perovskite-phase BaTiO3 with Na occupying 1 of the Ba sites and Ta occupying 1 of the Ti sites in 8 formula units, one quasi-random cell, stress-free, space group Cm
functional: r2SCAN+rVV10
remark: not checked against measurements
mean Ba–X distance (X = bonded atom): 2.825 angstrom
minimum first-shell bond length R_min of Ba: 2.737 angstrom
effective co-ordination number of barium: 11.9
maximum Ba displacement from the ideal position: 0.12 angstrom
mean Na–X distance (X = bonded atom): 2.777 angstrom
minimum first-shell bond length R_min of Na: 2.607 angstrom